Simulation summary

| formula | space group | method | remark | formation energy referenced to the P4/mmm phases of AuAg<sub>2</sub>Sn and CuAg<sub>2</sub>Sn [meV per atom] |
|---|---|---|---|---|
| monoclinic CuAu<sub>2</sub>Ag<sub>6</sub>Sn<sub>3</sub> | C2/m, monoclinic | DFT-r2SCAN | doubtful: the cell and its end members may not have kept one structure | 5.230 |